barium cadmium bismuth fluoride (BaCdBiF), (100)-oriented slab, roughly 9 angstroms thick, using the ordered phase's crystallographic axes, outermost bismuth atoms replaced by arsenic by HISS → calculated band gap 1.15 eV